{"formula": "pristine Ru(0001) compared with an amorphous Si₃N₄ surface carrying 4.3 NH₂ and 4.3 NH groups per nm²", "case": "initial uptake of tricarbonyl(2,3-dimethylbutadiene)ruthenium after the inhibitor acetic acid (100 Pa; a layer with a one-molecule gap in each cell wherever it stays), 10 Pa precursor partial pressure", "xc": "transition-state theory on rev-vdW-DF2//r2SCAN+rVV10 (no better than guessing on published processes)", "remark": "this method missed its lab check on sticking probabilities; first steps on ideal surfaces, not a film's selectivity; one patch of a glass that a learned potential made; the slab has a lower form; this approach missed its lab check on selectivity; uptake on Ru(0001) is rough; uptake on Si3N4 is rough", "log10 of the uptake rate on Ru(0001) over that on Si3N4 (150 °C)": -8.4, "log10 of the uptake rate on Ru(0001) over that on Si3N4 (250 °C)": -6.7, "log10 of the uptake rate on Ru(0001) over that on Si3N4 (350 °C)": -5.3}
{"formula": "individual Ti atom on a free-standing 1H-WSe₂ membrane with a defect cut from its upper face by removing one W and three Se atoms bonded to it", "xc": "HSE06+rVV10 on r2SCAN+rVV10 geometries", "remark": "the same calculation in r2SCAN+rVV10 missed its lab check", "binding energy (at its deepest site, against the free atom, positive if bound) [eV]": 6.43, "energy relative to the free atom (at the transition state for passing through) [eV]": -6.31, "energy relative to an adatom on the pristine sheet (at its deepest site) [eV]": -5.06, "energy relative to an adatom on the pristine sheet (at the transition state for passing through) [eV]": -4.95}
{"formula": "the reaction Si2H6* → 2 SiH3* on Mo(110) precovered with 2.7 N(CH3)2 per nm²", "case": "1.12 nm² cell", "xc": "optB88-vdW//rev-vdW-DF2", "remark": "the same calculation in rev-vdW-DF2 missed its lab check on clean surfaces' barriers; only an estimate, as no saddle converged; a reactant or product has no intact minimum", "reverse activation barrier from the separately adsorbed products [eV]": 3.87, "energy of the transition state relative to the gas-phase reactant [eV]": -0.36}
{"formula": "CH₂C(O)CHCO/Ru(10-11)", "xc": "rev-vdW-DF2", "remark": "this method missed its lab check", "formation energy (against CH4(g), H2O(g) and H2(g)) [eV]": 2.88}
{"formula": "the reaction Ir(CH2CHCHCH2)Cp(g) + 81/8 O2(g) → Ir(s) + 9 CO2(g) + 13/4 H2(g) + 9/4 H2O(g)", "xc": "CCSD(T) with measured sublimation enthalpies", "reaction enthalpy at 298 K [eV]": -45.20}
{"formula": "B19 MoIr", "sg": "Pmma", "case": "single-crystalline, (001) top surface, I ∥ [010], specularity parameter p = 0 at all surfaces", "xc": "r2SCAN + a Boltzmann size-effect model", "remark": "not checked against measurements; its bulk resistivity comes from a calculation that missed its lab check; the phonons aren't converged", "thin-film resistivity at 295 K (5 nm thick) [μΩ cm]": 16.4, "thin-film resistivity at 295 K (10 nm thick) [μΩ cm]": 14.2, "thin-film resistivity at 295 K (20 nm thick) [μΩ cm]": 12.8}
{"formula": "H interstitial in an amorphous In-Zn mixed oxide (In:Zn = 5:1 by moles of metal)", "case": "174-atom model no. 7, E_F = E_CBM, chemical potential from ½H₂", "xc": "HSE06 (relaxed in HSE06)", "remark": "a learned potential made the glass; the activation energy is too high, to judge by measurements", "lowest formation energy plus long-range migration barrier (charge +1) [eV]": -0.23}
{"formula": "gas-phase reaction Se(SMe)2 → Se(SMe) + SMe", "xc": "a collision-limit estimate on PBE0-D3(BJ)", "remark": "not checked against measurements", "log10 of an upper bound on the high-pressure rate constant in s⁻¹ (200 °C)": -4.0, "log10 of an upper bound on the high-pressure rate constant in s⁻¹ (300 °C)": 0.0, "log10 of an upper bound on the high-pressure rate constant in s⁻¹ (400 °C)": 2.8}